Calculated properties

Crystal; Symmetry; System; Functional; Remark; Result
ZrTiPt₂Pd₄; P4/mmm, no. 123; -; SevenNet-0 (machine-learned potential); -; lowest Γ-point phonon frequency excluding acoustic modes (imaginary reported as negative) 47.23 1/cm
Sc₂V₂AsP₃O₁₆; Cm, no. 8; FM; TASK; -; highest spin magnetic moment among all atomic sites 1.988 μ_B
γ-MoNi₃; -; -; PBEsol+DMFT; -; "largest screened d-shell local moment in the paramagnetic phase 0.156 μ_B; largest instantaneous d-shell magnetic moment 1.788 μ_B; quasiparticle mass renormalisation 1.335"
B5PAs2Sb2; I-4m2; -; M11-L; -; conduction-band effective mass 0.44 m₀
RhCo₃Ni₂Ga₆; I4/mmm, no. 139; biaxial ε_∥ = -1.5%, (110) plane; HSE06; -; calculated band-gap energy 0.00 eV
K4F3Br; Pmmm; -; PBEsol; doubtful; hole conductivity effective mass (directional harmonic mean) 1.385 m₀
ScNi₂Pt₂Au; Imm2, no. 44; biaxial ε_∥ = +2.4%, (001) plane; r²SCAN+rVV10; -; "electronic density of states near the Fermi level (within about 0.2 eV) 0.750 states/eV per atom; direction-averaged in-plane stress σ_ip (positive for tension) 6.273 GPa"
NbPt₃; Pm3̄m, no. 221; -; SOGGA; -; "electronic density of states near the Fermi level (within about 0.2 eV) 1.325 states/eV per atom; mean Fermi velocity ⟨v_F⟩ 2.576 10⁵ m/s"